With TM, we obtain for Hf2ZrTi3N6 in C2/m a calculated bandgap energy of 0.00 eV.
Calculations on MgCdSnS$_3$ in #156 with r2SCAN+D3(BJ) yield a calculated bandgap energy of 0.88 eV.
Calculations on Al$_3$B$_2$As$_4$Sb in #160 with HSEsol yield a calculated bandgap energy of 0.00 eV.
With SCAN0, we obtain for GaAl$_2$As$_3$ in #156 (at the lattice parameters of InAl$_2$As$_3$) a calculated bandgap energy of 2.20 eV.
Calculations on silver indium selenide (AgInSe$_2$) in #166 (uniaxially strained by -1.5% along [1$\bar{1}$00]) with r²SCAN yield a calculated bandgap energy of 0.00 eV. Experiment gives unstrained AgInSe2 (chalcopyrite, I-42d) a band gap of 1.24 eV (direct).
Calculations on BeCN$_2$ in #119 (under an applied pressure of 5 GPa) with GGA-PBEsol yield a calculated bandgap energy of 3.41 eV.
With r2SCANh, we obtain for BeHg$_3$S$_2$Se$_2$ in #42 (under biaxial strain of +2% in the (001) plane) a calculated bandgap energy of 1.10 eV.
With PBEsol+D3(BJ), we obtain for LiAgGa2Te4 in I-4 (+3.6% uniaxial strain along [110]) a calculated bandgap energy of 0.95 eV.
With HSE, we obtain for Mg$_2$Ge$_2$P$_3$N in #5 a calculated bandgap energy of 1.78 eV.
With HSEsol, we obtain for LiYAuTl in F-43m (remark: doubtful: the gap is so narrow that the bands may be crossed or inverted) a calculated bandgap energy of 0.13 eV.
Calculations on vacancy-ordered double perovskite Rb2ZrCl6 in Fm-3m with AM05 yield a calculated bandgap energy of 3.63 eV.
With BLYP, we obtain for tetragonal diplatinum silicide (+2.4% (100) biaxial strain, out-of-plane dimension fixed) a calculated bandgap energy of 0.00 eV.
Calculations on thortveitite (Sc2Si2O7) in C2/m (-1.2% biaxial strain in the (001) plane) with DD-r2SCANH yield a calculated bandgap energy of 8.13 eV.
Calculations on MnPd$_5$ in #65 with r2SCAN+SOC yield a calculated bandgap energy of 0.00 eV.
Calculations on VRu$_2$Zn in #123 (under an applied pressure of 8 GPa) with HSE yield a calculated bandgap energy of 0.00 eV.
With HSE, we obtain for Cs2ZnGeTe4 in I-42m a calculated bandgap energy of 1.53 eV.
With HSE, we obtain for Sc$_2$Se in #164 a calculated bandgap energy of 0.00 eV.
Calculations on cesium potassium antimonide (CsK$_2$Sb) in #225 (-3% (001) biaxial strain, out-of-plane dimension fixed) with r²SCAN yield a calculated bandgap energy of 1.73 eV. In the lab, CsK2Sb (cubic, Fm-3m) shows a band gap of 1.0 eV (p-type photocathode).
Calculations on MoCo6Ga in P4/mmm with PBEsol+SOC yield a calculated bandgap energy of 0.00 eV.
With HISS, we obtain for LaAlSn in #187 a calculated bandgap energy of 0.00 eV.
With GW (G₀W₀@r2SCAN), we obtain for yttrium fluoroselenide (YSeF) in #194 a calculated bandgap energy of 3.21 eV.
With LDA, we obtain for In6GaSbAs6 in R3m a calculated bandgap energy of 0.00 eV.
Calculations on wurtzite zinc sulphide with M05-2X yield a calculated bandgap energy of 5.80 eV. When ZnS (P63mc) is measured, the band gap is 3.91 eV (2H, 2 K, gap at Gamma).
Calculations on LaCaAuAg in #216 (at the lattice parameters of SrCaAuAg) with HISS yield a calculated bandgap energy of 0.00 eV.
With GW (G₀W₀@r2SCAN), we obtain for CaAgCl$_3$ in #162 a calculated bandgap energy of 5.50 eV.
With HISS, we obtain for InGa$_3$AlSb$_5$ in #160 (under biaxial strain of +1% in the (0001) plane) a calculated bandgap energy of 0.77 eV.
Calculations on Mg$_3$Sn$_2$Te$_5$ in #12 with HSE yield a calculated bandgap energy of 0.42 eV.
With HSE, we obtain for Tl$_3$TaS$_4$ in #217 a calculated bandgap energy of 3.29 eV. Experimentally, it has an optical gap of 2.6 eV (optical transmittance edge).
With HSEsol, we obtain for VWMo$_2$Si$_8$ in #47 a calculated bandgap energy of 0.00 eV.
Calculations on Cd2Cu2SiGe in P-6m2 with PBEsol+SOC yield a calculated bandgap energy of 0.00 eV.
With B3LYP, we obtain for Ga$_3$AsP$_2$ in #36 a calculated bandgap energy of 2.20 eV.
Calculations on K$_6$O$_2$Te in #162 (at the lattice parameters of K$_6$O$_2$Se) with DD-r2SCANH+SOC yield a calculated bandgap energy of 3.42 eV.